First-principles data

Task: estimate the GGA-PBEsol result for Ag in Im-3m.
Answer: density of states N(E) averaged over approximately EF ± 0.2 eV 0.279 states/eV per atom, mean Fermi velocity ⟨vF⟩ 13.74 10⁵ m/s, C11 110.4 GPa, C12 121.1 GPa and C44 67.62 GPa

Task: estimate the GGA-PBE result for Ge5As3 in P4/mmm (P4/mmm site ordering, fraction of unlike pairs = 58%) (remark: doubtful).
Answer: density of states N(E) averaged over approximately EF ± 0.2 eV 0.503 states/eV per atom and E − E(Pm-3m ordering) 8.609 meV atom⁻¹

Q: What does GGA-PBEsol give for FeCoNi in Imm2 (uniaxial strain ∥ [010]: +0.5%)?
A: The density of states N(E) averaged over approximately EF ± 0.2 eV is 1.121 states/eV per atom, the mean Fermi velocity ⟨vF⟩ is 2.492 10⁵ m/s, the spin polarization ratio near the Fermi energy is -66.23 %, the largest atomic spin magnetic moment is 2.510 μ_B, the E(ε) − E(0) is 0.135 meV atom⁻¹ and the axial stress under uniaxial loading (tensile positive) is 0.769 GPa.

Q: What does r2SCAN+rVV10 give for Ir3Co7 in P3m1?
A: The density of states N(E) averaged over approximately EF ± 0.2 eV is 0.861 states/eV per atom, the spin polarization ratio near the Fermi energy is -37.52 % and the largest atomic spin magnetic moment is 2.030 μ_B.

Task: estimate the DFT-LDA result for CoPt2Ni in P3m1 (+3% (0001) biaxial strain, out-of-plane dimension fixed).
Answer: density of states N(E) averaged over approximately EF ± 0.2 eV 1.257 states/eV per atom, mean Fermi velocity ⟨vF⟩ 2.939 10⁵ m/s, spin polarization ratio near the Fermi energy -64.78 % and largest atomic spin magnetic moment 1.944 μ_B

Task: estimate the optB88-vdW result for ordered Zr0.5Ti0.5Si in Pmn21 (+2% (010) biaxial strain).
Answer: density of states N(E) averaged over approximately EF ± 0.2 eV 0.311 states/eV per atom

Task: estimate the GGA-PBEsol result for Ag3Hg in Pm-3m (with the lattice vectors of Ti3Hg).
Answer: density of states N(E) averaged over approximately EF ± 0.2 eV 0.251 states/eV per atom, mean Fermi velocity ⟨vF⟩ 13.31 10⁵ m/s, G_Hill 33.82 GPa, isotropic Young's modulus in the Voigt–Reuss–Hill (VRH) scheme 93.74 GPa, C11 159.8 GPa and C12 125.0 GPa

Task: estimate the r²SCAN result for ordered TiGa0.5Al0.5 in P4/mmm (uniaxial strain ∥ [110]: +4.5%).
Answer: density of states N(E) averaged over approximately EF ± 0.2 eV 0.757 states/eV per atom and mean Fermi velocity ⟨vF⟩ 3.864 10⁵ m/s

Task: estimate the GGA-PBE result for Pd6GeSi2 in P-6 (uniaxial ε_[0001] = +2%, ε⊥ = 0) (remark: doubtful: the k-mesh, or the interpolation on it, may be too coarse).
Answer: density of states N(E) averaged over approximately EF ± 0.2 eV 0.227 states/eV per atom

Task: estimate the vdW-DF result for Co2Ni2GeSi3 in Pm (-1% (001) biaxial strain).
Answer: density of states N(E) averaged over approximately EF ± 0.2 eV 0.414 states/eV per atom, E(ε) − E(0) 2.126 meV atom⁻¹ and average in-plane stress (σxx + σyy)/2 (tensile > 0) -2.758 GPa

Q: What does DFT-LDA give for Zn4CI4 in I4/mmm?
A: The density of states N(E) averaged over approximately EF ± 0.2 eV is 0.301 states/eV per atom.

Task: estimate the RPBE result for Ga4C in P-43m (at 8 GPa).
Answer: density of states N(E) averaged over approximately EF ± 0.2 eV 0.301 states/eV per atom

Q: What does GGA-PBE give for hcp Li in P63/mmc (under +1.8% shear between [11-20] and [1-100])?
A: The density of states N(E) averaged over approximately EF ± 0.2 eV is 0.488 states/eV per atom, the mean Fermi velocity ⟨vF⟩ is 7.614 10⁵ m/s, the E(ε) − E(0) is 0.161 meV atom⁻¹ and the shearing stress (τ) is 0.124 GPa.

Q: What does GGA-PBEsol give for ilmenite TiFeO3 in R-3?
A: The density of states N(E) averaged over approximately EF ± 0.2 eV is 0.405 states/eV per atom, the spin polarization ratio near the Fermi energy is -100 %, the largest atomic spin magnetic moment is 3.542 μ_B and the E − E(Pnma) is -101.8 meV atom⁻¹.
In the lab, it shows an ordered moment of 4 μB (for Fe, approximate, neutron diffraction).

Q: What does GGA-PBEsol give for an isolated sheet of TiZrPTe2 (uniaxial strain of +2.4% in the sheet plane, transverse to the shortest primitive vector)?
A: The density of states N(E) averaged over approximately EF ± 0.2 eV is 0.455 states/eV per atom, the E(ε) − E(0) is 4.031 meV atom⁻¹ and the uniaxial stress (tension positive) is 2.592 N/m.

Q: What does r²SCAN give for Ru2NiGe2Si in P3m1?
A: The density of states N(E) averaged over approximately EF ± 0.2 eV is 0.927 states/eV per atom.